Computed values

Calculations on GdYIr3Ga (R3m) (at 12 GPa) with DFT-r2SCAN yield a density of states N(E) averaged over approximately E$_{F}$ ± 0.2 eV of 0.492 states/eV per atom, a DOS spin polarization near E$_{F}$ of 2.27 % and a highest spin moment of any atom of 7.093 μ_B.

With DFT-HSE06, we obtain for HfZr$_{2}$Pt$_{3}$Sn$_{3}$ (Amm2) (with the lattice vectors of HfZr$_{2}$Pt$_{3}$Zn$_{3}$) a computed energy band gap of 0.00 eV.

Calculations on Ge$_{6}$S$_{5}$Se (C2/m) with DFT-PBEsol yield a ΔH$_{f}$ of -0.27 eV/atom.

With DFT-r2SCAN, we obtain for BaZrP2O8 (C2/m) (on the lattice of BaGeP2O8) a computed energy band gap of 4.96 eV.

With AK13, we obtain for ordered Cd$_{0.125}$Hg$_{0.125}$Zn$_{0.75}$S (P3m1) a computed E$_{g}$ (direct) of 2.048 eV.

With DFT-PBEsol, we obtain for Hf$_{4}$Cr (I4/m) (with the lattice vectors of Hf$_{4}$W) a nearest-neighbor distance averaged over all atoms of 2.756 Å and an average nearest-neighbor distance at the 8-coordinate Cr site of 2.756 Å.

Calculations on SrGaAlS$_{4}$ (P4/nbm) with DFT-PBEsol yield a cell volume per atom of 22.9 Å³ per atom.

Calculations on Ti$_{4}$Ru$_{3}$Ag (Pmmm) (with the lattice vectors of Ti$_{4}$Ru$_{3}$Cu) with DFT-HSE06 yield a density of states N(E) averaged over approximately E$_{F}$ ± 0.2 eV of 0.493 states/eV per atom.

Calculations on Zr$_{2}$SiSb$_{3}$ (P$\bar{4}$m2) with DFT-r2SCAN yield a cell volume per atom of 22.2 Å³ per atom.

Calculations on ditungsten nitride (R$\bar{3}$m) (at 8 gigapascals) with HISS+SOC yield a density of states N(E) averaged over approximately E$_{F}$ ± 0.2 eV of 0.428 states/eV per atom and a ⟨v$_{F}$⟩ of 4.578 10⁵ m/s.

With DFT-PBEsol, we obtain for Sc2HfWO (P4/mmm) a B$_{0}$ of 152 GPa.

Calculations on ordered SnPtSTe$_{2.5}$Se$_{0.5}$ (Cm) with DFT-r2SCAN (remark: doubtful: it relaxed to a cell whose proportions differ from the given one's by over 8%) yield a cell volume per atom of 27.5 Å³ per atom.